Task: estimate the DFT (r2SCAN) result for LaPt10Bi (space group Pmmm).
Answer: R at λ = 450 nm 59 %, R at λ = 550 nm 61 %, R at λ = 633 nm 63 % and R at λ = 650 nm 64 %